GGA-PBEsol predicts that Sn2AlTaO6 in No. 148 has a bulk modulus B0 of 157 GPa.

GGA-PBEsol predicts that Fe2MnCo5Al4 in No. 139 has a bulk modulus B0 of 187 GPa.